compound & symmetry & system & theory & trapping energy [eV] & level above valence band [eV] & distortion energy [eV] \\
\hline
beta-Si3N4 & P63/m & self-trapped hole & r2SCAN meta-GGA & 0.16 & 0.87 & 0.71 \\